At the HSE06 on a learned potential's paths level, vacancy-mediated oxygen self-diffusion in perovskite lanthanum indium oxide (ion charge: -2, path: the easiest) shows a migration barrier Em of 0.47 eV.